1. C2H5(a) → CH3CH(a) + H(a) on the Si-terminated (111) face of CoSi2: rev-vdW-DF2 (remark: not checked against measurements) ΔE of reaction with adsorbates at infinite separation 0.29 eV